ZrRh₄Zn₂Ga(101) surface (P4/mmm, No. 123), outermost layer a half-occupied layer of Rh, subsurface Rh and ZrGa by r2SCAN meta-GGA => workfunction 4.2 eV